Simulation summary

Q: What does r2SCAN on HSE06 geometries give for germanium at the yttrium position next to a vacant yttrium site in cubic yttrium oxide (charge -1, spin 1/2, on the Y site with 6 O at a mean 2.28 Å and the Y site with 6 O at a mean 2.28 Å, about C1 symmetry, nucleus: Y with 6 O at 2.24 to 2.33 Å, 5.05 Å from the atom with the most spin) (remark: this charge is never the stable one; the isotropic part lacks core polarization)?
A: The isotropic ⁸⁹Y hyperfine coupling a is -0.80 MHz and the axial ⁸⁹Y hyperfine coupling b (A∥ = a + 2b) is -0.42 MHz.

Task: estimate the DD-PBE0 on HSE06 geometries result for yttrium at the aluminum position next to an oxygen self-interstitial in α-alumina (charge -1, spin 1/2, about C1 symmetry, nucleus: Y with 7 O at 2.09 to 2.30 Å, part of the defect, 3.87 Å from the atom with the most spin) (remark: this charge is never the stable one; the isotropic part lacks core polarization).
Answer: isotropic ⁸⁹Y hyperfine coupling a -9.56 MHz and axial ⁸⁹Y hyperfine coupling b (A∥ = a + 2b) -2.22 MHz

Task: estimate the PBEsol on HSE06 geometries result for yttrium at the zirconium position next to yttrium at the zirconium position in monoclinic zirconia (charge -1, spin 1/2, about C1 symmetry, nucleus: Y with 7 O at 2.18 to 2.34 Å, part of the defect, 2.34 Å from the atom with the most spin) (remark: this charge is never the stable one; the isotropic part lacks core polarization).
Answer: isotropic ⁸⁹Y hyperfine coupling a 3.34 MHz and axial ⁸⁹Y hyperfine coupling b (A∥ = a + 2b) 0.05 MHz

Q: What does r2SCAN on HSE06 geometries give for tantalum at the hafnium position next to yttrium at the hafnium position in monoclinic hafnium oxide in P2_1/c (charge -1, spin 1/2, about C1 symmetry, nucleus: Y with 7 O at 2.17 to 2.36 Å, part of the defect, 3.31 Å from the atom with the most spin) (remark: hardly checked against measurements for such a metal; the isotropic part lacks core polarization)?
A: The isotropic ⁸⁹Y hyperfine coupling a is -0.81 MHz and the axial ⁸⁹Y hyperfine coupling b (A∥ = a + 2b) is -0.14 MHz.